Q: What does DFT-HSE06 give for Al substituting for Fe (15-fold site) in Fe5Si3 [P63/mcm] (1 in 20)?
A: The DOS within ~0.4 eV of E$_F$ is 0.223 states/eV per atom, the spin polarization P close to the Fermi level is -21.61 % and the maximum local spin moment is 2.721 μB.

Q: What does DFT-r2SCAN give for neutral $\mathrm{Ca_{Au}}$ in CaAu$_2$In [Fm$\bar{3}$m, cubic] (32-atom simulation cell)?
A: The DOS within ~0.4 eV of E$_F$ is 0.385 states/eV per atom.